Calculated properties

Crystal & Symmetry & System & Method & Remark & Result \\
\hline
tetragonal magnesium lanthanum rhodium germanide (MgLaRhGe2) & I-4m2 & (1 0 0) slab, 6.2 Å film & DFT-PBEsol & - & specific surface energy 1.4 J m⁻² \\
Co4Ni3 & P63/m & - & MEAM (force field) & - & arithmetic mean of the Voigt and Reuss shear moduli 89.08 GPa; VRH Young's modulus 233.4 GPa; elastic stiffness constant C11 335.0 GPa; elastic stiffness constant C12 153.8 GPa; elastic stiffness constant C13 132.7 GPa; elastic stiffness constant C33 334.5 GPa \\
ZrTaIr6 & P4/mmm & neutral Ta vacancy, 32-atom cell & r2SCAN+SOC & - & mean density of states in a window of roughly ±0.4 eV centred on EF 0.710 states/eV per atom \\
tetragonal Co-Al compound CoAl5 & I4/mcm & neutral vacant aluminum site (VAl) (9-fold site), 24-atom cell, Al-rich & PET-OMat-S (machine-learned potential) & - & defect formation enthalpy ΔHf 1.3 eV \\
Nb3Rh & Pm-3n & Au substituting for Rh, 12.5% Au & DFT-HSE06 & - & mean density of states in a window of roughly ±0.4 eV centred on EF 0.652 states/eV per atom \\
rhombohedral Sr2CuO2Br & R-3m & tellurium dopant on a bromine site (TeBr), 1 in 4 & DFT-HSE06 & - & calculated largest energy gap near the Fermi level 3.780 eV; calculated gap between the highest occupied and lowest unoccupied levels 0.000 eV; total spin magnetic moment of the cell 1 μB; largest on-site spin moment 0.462 μB \\
HgTeSe2 & - & sulfur dopant on a selenium site (SSe) in a sheet, 1 in 24 & DFT-HSE06 & - & calculated largest energy gap near the Fermi level 2.188 eV; calculated gap between the highest occupied and lowest unoccupied levels 2.188 eV \\
tetragonal Yb-Pb compound YbPb & P4/mmm & (1 0 1) slab, 11.0 Å film & DFT-r2SCAN & doubtful & mean nearest-neighbour (NN) spacing 3.338 Å; film thickness t from the outermost nuclear positions 8.573 Å; minimum distance between any two atoms 3.327 Å \\